Computed values

At the DFT-HSE06 level, Si at the Al position (Si_Al) in In3AlP4 (P-43m) shows a transition level above valence band (+1/0) of 1.99 eV and a transition level below conduction band (+1/0) of 0.02 eV.